Simulation summary

- initially clean SrO-ended tetragonal SrTiO$_3$(001) slab in which 7.4 O nm⁻² have each been replaced by 2 F, reaction O(surface) + F2(g) → 2 F(surface) + 1/2 O2(g), 1.21 nm² surface cell: RPBE//r²SCAN+rVV10 (remark: not checked against measurements; a rebuilt layer, which a real surface needn't reach) average reaction energy from zero to this coverage -5.34 eV
- Ta(110) surface carrying 1.1 adsorbed chlorine atoms per nm², with no termination before adsorption, reaction 1/2 Cl2(g) → Cl(surface), 0.92 nm² surface cell: rev-vdW-DF2//r²SCAN+rVV10 (remark: r2SCAN+rVV10 missed its lab check) average reaction energy from zero to this coverage -3.36 eV
- rearranged bare-surface C54-TiSi$_2$(001) with 7.7 N atoms per nm² adsorbed, reaction 1/2 N2(g) → N(surface), 1.57 nm² surface cell: rev-vdW-DF2//r²SCAN+rVV10 (remark: not checked against measurements; a rebuilt layer, which a real surface needn't reach) average reaction energy from zero to this coverage -1.47 eV, average reaction energy from 5.1 per nm² to this coverage -1.31 eV
- H-capped 4H-SiC(0001) with 9.2 H per nm² swapped for Cl (one H on every top Si before exchange), reaction H(surface) + 1/2 Cl2(g) → Cl(surface) + 1/2 H2(g), 0.98 nm² surface cell: r²SCAN+rVV10 (remark: this method missed its lab check on metals; a rebuilt layer, which a real surface needn't reach; on the hexagonally stacked one of this polytype's two terraces) average reaction energy from zero to this coverage -1.65 eV